| Crystal | Space group | System | Functional | Remark | Result | lab value |
|---|---|---|---|---|---|---|
| PtNiSi2 | #31 | uniaxial [010] strain of -0.75% | MACE-MPA-0 (machine-learned potential) | - | average volume per atom 14 Å3/atom | - |
| ordered WS1.5Se0.5 | #11 | - | PET-OMat-S+D3(BJ) (machine-learned potential) | - | average volume per atom 18 Å3/atom | - |
| RbAgO | #139 | (100) biaxial strain, ε∥ = -1.5%, ε⊥ = 0 | WC | - | orientationally averaged effective hole mass (harmonic average) 3.339 m_0; energy relative to the unstrained structure 2.276 meV per atom; direction-averaged in-plane stress σip (positive for tension) -1.089 GPa | - |
| GaAl | R-3m | - | GGA-PBE | - | formation energy from the elements 0.0 eV per atom | - |
| CaHfPd4P4 | #12 | uniaxial [010] strain of -2% | GGA-PBE | doubtful: the cell's symmetry or starting geometry may have kept it from a lower structure | density of states within about 0.2 eV of the Fermi energy 0.347 states/eV per atom; energy relative to the unstrained structure 12.03 meV per atom; applied uniaxial stress (σ > 0 for tension) -2.736 GPa | - |
| face-centered cubic Hf | - | - | GGA-PBEsol | - | Fermi-level density of states 1.414 states/eV per atom; ⟨vF⟩ 4.859 10⁵ m/s; Hill shear modulus 47.97 GPa; modulus of elasticity (Hill average) 125.5 GPa; elastic constant C11 147.1 GPa; elastic constant C12 90.20 GPa | Hf (P63/mmc): Young's modulus 141 GPa (293 K); Hf (hcp, P63/mmc): shear modulus 56 GPa (polycrystal, 298 K) |
| ScGe2SbTe5 | #156 | uniaxial [11-20] strain of +1.2% | rev-vdW-DF2 | - | mean transverse strain ε_trans -0.326 % | - |
| A15 Nb3Au | - | in the unit cell of Nb3Ir | GGA-PBEsol | - | density of states within about 0.2 eV of the Fermi energy 1.310 states/eV per atom | - |
| KBiTe2 | R-3m | +1.6% biaxial strain in the (0001) plane | LDA | - | electron effective mass m* 0.13 m_0 | - |
| NiPd | #221 | - | EAM (force field) | without LO-TO splitting | maximum zone-center phonon frequency (no LO-TO splitting) 218 1/cm | - |
| HgMg5Se2Te4 | #156 | - | PET-OMat-S (machine-learned potential) | - | minimum optical phonon frequency ω_min at the Γ point (imaginary modes negative) 18.47 1/cm | - |
| Mo3Nb3CN5 | #99 | - | PET-OMat-S (machine-learned potential) | - | minimum optical phonon frequency ω_min at the Γ point (imaginary modes negative) 39.35 1/cm | - |
| Sc2InAl3N6 | #8 | - | r²SCAN | - | average volume per atom 10 Å3/atom | - |
| CrSe2 | P63/mmc | +1% biaxial strain in the (0001) plane | LDA | - | minimum optical phonon frequency ω_min at the Γ point (imaginary modes negative) 26.74 1/cm | - |
| CuFeC2O6 | #148 | - | CHGNet 0.3.0 (machine-learned potential) | - | average volume per atom 10 Å3/atom | - |
| Mg2TlGa | #216 | - | PBEsol+D3 | doubtful: it includes the strain energy of another functional's geometry | formation energy from the elements 0.0 eV per atom | - |
| SiGe | Pmma | +0.5% biaxial strain in the (001) plane | GGA-PBE | - | energy relative to the unstrained structure 0.422 meV per atom; direction-averaged in-plane stress σip (positive for tension) 0.715 GPa | - |
| SnHgBi4Te8 | - | 2D slab | HSE06@PBE | doubtful | VBM depth below vacuum 5.5 eV | - |
| Hg5S4Te | I-4m2 | - | PET-MAD-S 1.6 (machine-learned potential) | - | Hill shear modulus 13.07 GPa; modulus of elasticity (Hill average) 36.10 GPa; elastic constant C11 75.93 GPa; elastic constant C12 31.27 GPa; elastic constant C13 45.75 GPa; elastic constant C33 57.28 GPa | - |
| Fe2CuAl | Pmmm | - | GGA-PBE | - | density of states within about 0.2 eV of the Fermi energy 0.557 states/eV per atom; ⟨vF⟩ 3.697 10⁵ m/s; electron spin polarization in an energy window around EF -29.81 %; maximum site-projected spin moment 2.191 μ_B | - |
| ordered ZnS0.5Se0.5 | #115 | biaxially strained by +1.5% in the (001) plane | GGA-PBE | - | calculated E_gap 1.4 eV | - |
| ZrSnSe2Te2 | - | 2D slab, biaxially strained in plane by +1.5% | GGA-PBE | - | density of states within about 0.2 eV of the Fermi energy 0.301 states/eV per atom; energy relative to the unstrained structure 3.876 meV per atom; avg. in-plane σ2D (tension > 0) 0.865 N/m | - |
| ordered Zr0.5Ti0.5Te2 | #164 | - | rev-vdW-DF2 | - | formation energy from the elements -0.8 eV per atom | - |
| Pb | #227 | at a pressure of 1.5 GPa | PET-OMAD-S (machine-learned potential) | - | polycrystalline longitudinal sound velocity 2.289 km s⁻¹; transverse sound velocity vt of the polycrystalline aggregate 0.900 km s⁻¹; Debye temperature from elastic constants 89.22 K | Pb (Fm-3m) at ambient pressure: longitudinal speed of sound 2.2 km/s (isotropic), transverse speed of sound 690 m/s (polycrystal, 293 K, isotropic, unbounded solid); Pb (fcc, Fm-3m) at ambient pressure: Debye temperature 86 K |